DFT results

We ran r2SCAN on GeSi5 (P3m1) (at p = 1.5 GPa) and found that its volume change is -1.541 %.
We ran r2SCAN on YCuOSe (P4/nmm) (at p = 5 GPa) and found that its volume change is -4.927 %.
When ZrSnPt3Se10 (P3m1) (at p = 1.5 GPa) is calculated with r²SCAN+D3(BJ), the volume change is -3.938 %.
When Na2MgSnSe4 (I-4) (at p = 0.5 GPa) is calculated with r2SCAN, the volume change is -2.808 %.
We ran r2SCAN on NbCo3Al2 (P4/mmm) (at p = 5 GPa) and found that its volume change is -2.267 %.
When Al6As5Sb (P-4m2) (at p = 2 GPa) is calculated with r2SCAN, the volume change is -2.584 %.
We ran r2SCAN on NaBa2AgBr6 (R3) (at p = 1 GPa) and found that its volume change is -6.120 %.
We ran HSE06 on RbScO2 (P6_3/mmc) (at p = 4.5 GPa) and found that its volume change is -3.882 %.
We ran HSE06+D3 on CdAt2 (R-3m) (at p = 1.5 GPa) and found that its volume change is -8.101 %.
When HfZr3Pd2 (P4mm) (at 4 GPa) is calculated with r2SCAN, the volume change is -2.845 %.
When Na3HgF6 (R3) (at p = 4 GPa) is calculated with r2SCAN, the volume change is -7.455 %.
We ran r2SCAN on VRu2Zn (P4/mmm) (at 16 GPa) and found that its volume change is -5.694 %.
When MoN2 (P-6m2) (at 8 GPa) is calculated with r2SCAN, the volume change is -2.237 %.
We ran PBEsol on Ti2Pt2NiCuAl2 (P-4m2) (at p = 10 GPa) and found that its volume change is -4.717 %.
We ran PBEsol on Al3PSb2 (P3m1) (at p = 3 GPa) and found that its volume change is -4.380 %.
We ran r2SCAN on CsLiTeCl6 (P312) (at 2 GPa) and found that its volume change is -10.45 %.
We ran r2SCAN on TaVSn2 (I4mm) (at p = 3 GPa) and found that its volume change is -2.489 %.
When ScInN2 (R-3m) (at 2 GPa) is calculated with PBEsol, the volume change is -0.996 %.
When hexagonal close-packed Rh (at p = 8 GPa) is calculated with r2SCAN, the volume change is -2.637 %.
We ran r2SCAN on La2PtAl3 (R-3m) (at p = 2 GPa) and found that its volume change is -2.158 %.
We ran r2SCAN on Al2B3As3Sb2 (Imm2) (at p = 16 GPa) (remark: doubtful: the k-mesh, or the interpolation on it, may be too coarse) and found that its volume change is -13.40 %.
We ran HSE06 on TlCu2InCl6 (R-3) (at 2 GPa) and found that its volume change is -9.856 %.
We ran r2SCAN on Mg3N2 (R-3c) (at p = 4 GPa) and found that its volume change is -2.990 %.
We ran HSE06 on In2Ga2PAs3 (P3m1) (at 4 GPa) and found that its volume change is -5.278 %.